First-principles data

## reaction Mo(PhEt)* → Mo(cyclo[C(CHCH3)CHCHCHCHCH])* + H* on Mo(111), PhEt: ethylbenzene
RPBE//rev-vdW-DF2 results
activation barrier relative to the adsorbed reactant: 1.02 eV

## Si substituting for Co at the coincidence interface of Si-terminated CoSi2(111) with N-terminated WC-type TaN(0001), 7:12 surface-cell coincidence at 10.9° rotation, TaN strained by -2.2% and -2.2%, one antisite atom per 0.86 nm²
DFT-PBEsol results
remark: not checked against measurements; an idealized interface, with no sites tried inside the TaN; a lower structure may exist; the clean interface may be only metastable
solute segregation energy to the energetically preferred site from a substitutional site in bulk CoSi2 (negative if bound): -1.16 eV

## amorphous mixed oxide of indium, gallium and zinc in the atomic proportions 1:2:1, Zn atom (neighbours O at 1.91, 1.93 and 1.94 Å; nearest metal Ga at 2.79 Å; 1.96 Å from the defect) at an O vacancy (charge +1; the missing O was bonded to 1 In, 2 Ga and 1 Zn; nearest metals Ga at 1.9 Å, Zn at 2.0 Å, In at 2.3 Å, Ga at 2.5 Å and Ga at 3.1 Å)
HSE06 on r2SCAN geometries results
remark: a learned potential made the glass; this form is never the stable one in HSE06
local s spin magnetization inside the PAW sphere: 0.019 electrons
np↑ − np↓ within the atomic PAW sphere: 0.036 electrons
d-projected spin population within the atomic PAW sphere: 0.015 electrons

## HfZrO4 in Pc, Cu_Hf center, total magnetic moment 2 μB for q = -1 and 1 μB for q = -2
DD-r2SCAN results
remark: the host also self-traps holes; such values missed their lab check
free-to-bound emission linewidth at 0 K (hole capture in charge state -2): 0.51 eV